Computed values

monoclinic ZrO₂, complex formed by Cl incorporated on the O sublattice and F incorporated on the O sublattice, charge -1, spin 1/2, on the O site with 3 Zr at a mean 2.09 Å and the O site with 3 Zr at a mean 2.09 Å, about C1 symmetry, nucleus: Zr with 7 O at 2.06 to 2.29 Å, 3.26 Å from the atom with the most spin | DD-PBE0 on HSE06 geometries (remark: not checked against measurements; this charge is never the stable one) | quadrupole coupling eQVzz/h of ⁹¹Zr -20.6 MHz